Mn3Co3GaGe (P4mm), -2% uniaxial strain along [001] / DFT-PBEsol / mean transverse strain 0.856 %
trigonal tellurium (P3121, No. 152), under uniaxial strain of +2.4% in the [1-100] direction / DFT-PBEsol / mean transverse strain -0.608 %
hexagonal Pd2Si (palladium silicide) (P-62m, No. 189), under uniaxial strain of -1.2% in the [1-100] direction / DFT (r2SCAN) / mean transverse strain 0.557 %
tetragonal pentatungsten trisilicide, under uniaxial strain of +1% in the [001] direction / DFT-PBEsol / mean transverse strain -0.257 %
tetragonal CaPbTi2O6 (P4mm, No. 99), under uniaxial strain of -2.4% in the [110] direction / DFT-PBEsol / mean transverse strain 1.814 %
tetragonal LaPd2Ge2 (I4/mmm, No. 139), under uniaxial strain of -3% in the [001] direction / DFT (r2SCAN) / mean transverse strain 1.222 %
trigonal LiBS2 (lithium metathioborate) (P3m1, No. 156), under uniaxial strain of -1% in the [0001] direction / DFT (LDA) / mean transverse strain 0.134 %
tetragonal ordered Hf0.25Zr0.75O2 (P-4m2, No. 115), under uniaxial strain of +0.8% in the [110] direction / DFT (r2SCAN) / mean transverse strain -0.157 %
tetragonal bilayer strontium ruthenate, under uniaxial strain of -1.5% in the [110] direction / DFT-PBE / mean transverse strain 0.463 %
trigonal NaLi2H3 (P-3m1, No. 164), under uniaxial strain of +2% in the [11-20] direction / DFT-PBEsol / mean transverse strain -0.252 %
trigonal ordered Ge0.625Si0.375 (P3m1, No. 156), under uniaxial strain of -1.2% in the [0001] direction / DFT-PBEsol / mean transverse strain 0.191 %
tetragonal Cu2ZnZrS4 (I-42m, No. 121), under uniaxial strain of -1.5% in the [001] direction / DFT-PBEsol / mean transverse strain 0.594 %
trigonal ordered Mg0.5Zn0.5O (P3m1, No. 156), under uniaxial strain of -2.4% in the [11-20] direction / DFT-PBE / mean transverse strain 0.820 %
trigonal LaYS3 (lanthanum yttrium sulfide) (P3m1, No. 156), under uniaxial strain of +0.5% in the [11-20] direction / DFT-PBEsol / mean transverse strain -0.233 %
tetragonal LiLaZn4Ge4 (P4mm, No. 99), under uniaxial strain of -3% in the [110] direction / DFT-PBEsol / mean transverse strain 0.980 %
trigonal ordered In0.5Ga0.5P (P3m1, No. 156), under uniaxial strain of -1.6% in the [0001] direction / DFT (LDA) / mean transverse strain 0.366 %
defect chalcopyrite CdIn2Te4 (I-4), +1.6% uniaxial strain along [001] / DFT-PBEsol / mean transverse strain -0.574 %
rhombohedral CdZn4SSe4 (R3m, No. 160), under uniaxial strain of +1.5% in the [0001] direction / DFT-PBE / mean transverse strain -0.375 %
rhombohedral Nb2Si3C5 (R3m, No. 160), under uniaxial strain of -2% in the [0001] direction / DFT-PBEsol / mean transverse strain 0.467 %
w-boron nitride (P63mc, No. 186), under uniaxial strain of -2.4% in the [11-20] direction / DFT-PBE / mean transverse strain 0.220 %
IrNiCu4Ga4 (P4mm), -1.5% uniaxial strain along [001] / DFT-PBEsol / mean transverse strain 0.737 %
rhombohedral CdInAlO4 (R3m, No. 160), under uniaxial strain of -0.5% in the [0001] direction / DFT-PBEsol / mean transverse strain 0.190 %
trigonal Cd2Zn2S3Se (P3m1, No. 156), under uniaxial strain of +1.5% in the [0001] direction / DFT-PBEsol / mean transverse strain -0.476 %
hexagonal Sc2GaAlO6 (P-6m2, No. 187), under uniaxial strain of -1.5% in the [1-100] direction / DFT (r2SCAN) / mean transverse strain 0.496 %
rhombohedral ordered Cd0.6Zn0.4O (R-3m, No. 166), under uniaxial strain of +1% in the [0001] direction / DFT-PBE / mean transverse strain -0.320 %
tetragonal BaPbSn2O6 (P4/mmm, No. 123), under uniaxial strain of +1.6% in the [110] direction / DFT (r2SCAN) / mean transverse strain -0.389 %
Ba2MnNiO6 (P4/mmm), +0.5% uniaxial strain along [110] / DFT-PBE / mean transverse strain -0.177 %
hexagonal InGa2N3 (P63mc, No. 186), under uniaxial strain of +3% in the [11-20] direction / DFT (r2SCAN) / mean transverse strain -0.796 %
rhombohedral LaLuCO (R3m, No. 160), under uniaxial strain of +3% in the [0001] direction / DFT-PBEsol / mean transverse strain -0.717 %
hexagonal ordered W0.25Mo0.75O2 (P-6m2, No. 187), under uniaxial strain of -2% in the [1-100] direction / rev-vdW-DF2 / mean transverse strain 0.531 %
tetragonal Na2Mn2AsSb (P4mm, No. 99), under uniaxial strain of +1.2% in the [110] direction / DFT-PBEsol / mean transverse strain -0.252 %
tetragonal SrCaTi2O6 (I-42m, No. 121), under uniaxial strain of +1% in the [110] direction / DFT (r2SCAN) / mean transverse strain -0.215 %